Calculated properties

Formula & Space group & System & Theory & Result \\
\hline
SnCuDy & P6$_{3}$mc & wavelength: 231, thickness: 10 & r2SCAN, from the optical spectrum & ħω_p (Drude) 2.01 eV \\
Bi2MgMnO6 & P21/c & (11-3) surface & r2SCAN & surface formation energy 1.16 J m-2 \\
MgNiIn4 & Cmcm & - & r2SCAN+rVV10, from the optical spectrum & ħω_p (Drude) 5.36 eV \\
HfZnO$_{3}$ & R$\bar{3}$ & - & PBE0 & calculated min. direct gap 6.66 eV; calculated E$_{gap}$ with SO coupling 6.42 eV; volumetric mass density 8.35 g cm⁻³; energy above the lowest-energy combination of other phases 118 meV/atom \\